Ta3C (Cmcm) was studied in PBEsol, where its mean density of states in a window of roughly ±0.2 eV centred on EF equals 0.483 states/eV per atom.
Within LDA, NbSnPtS6 (P3m1, No. 156) (at 1 gigapascals) is found to have a mean density of states in a window of roughly ±0.2 eV centred on EF of 0.267 states/eV per atom.
Within LDA, InNi4Ga3 (R-3m, No. 166) is found to have a mean density of states in a window of roughly ±0.2 eV centred on EF of 0.451 states/eV per atom.
WCrMn (Imma) was studied in PBEsol, where its mean density of states in a window of roughly ±0.2 eV centred on EF equals 1.474 states/eV per atom.
Within PBEsol, LaRhP (I4_1md, No. 109) is found to have a mean density of states in a window of roughly ±0.2 eV centred on EF of 0.556 states/eV per atom.
FeGe4S2Te3 (Cm) was studied in r2SCAN, where its mean density of states in a window of roughly ±0.2 eV centred on EF equals 0.300 states/eV per atom, its spin polarization around the Fermi energy equals -32.02 % and its highest spin magnetic moment among all atomic sites equals 3.123 μ_B.
Ti2TaCo (Ama2) was studied in PBEsol, where its mean density of states in a window of roughly ±0.2 eV centred on EF equals 1.163 states/eV per atom.
Mg4PtPd2Ag (R-3m, No. 166) was studied in r2SCAN, where its mean density of states in a window of roughly ±0.2 eV centred on EF equals 0.345 states/eV per atom.
La4GeSi3 (Pmm2) (-1.5% biaxial strain in the (001) plane) was studied in HSE06, where its mean density of states in a window of roughly ±0.2 eV centred on EF equals 0.689 states/eV per atom, its strain energy Es equals 5.960 meV/atom and its average in-plane stress (σxx + σyy)/2 (tensile > 0) equals -2.448 GPa.
Within MS-PBEl, full-Heusler MnCo2Ge ((001) biaxial strain, ε = +3%) is found to have a mean density of states in a window of roughly ±0.2 eV centred on EF of 0.352 states/eV per atom, an average Fermi velocity of 4.682 10⁵ m/s, a spin polarization around the Fermi energy of 93.06 %, a highest spin magnetic moment among all atomic sites of 3.172 μ_B, a strain energy Es of 16.45 meV/atom and an average in-plane stress (σxx + σyy)/2 (tensile > 0) of 8.000 GPa. Experimentally, unstrained MnCo2Ge (L21, Fm-3m) has an ordered moment of 3.6 μB (for Mn).
Within PBEsol, Eu4Sb2O (I4/mmm, No. 139) is found to have a mean density of states in a window of roughly ±0.2 eV centred on EF of 1.235 states/eV per atom, a spin polarization around the Fermi energy of 98.66 % and a highest spin magnetic moment among all atomic sites of 6.633 μ_B.
Within r2SCAN, Nb3Ni2 (P63/mmc) is found to have a mean density of states in a window of roughly ±0.2 eV centred on EF of 1.075 states/eV per atom.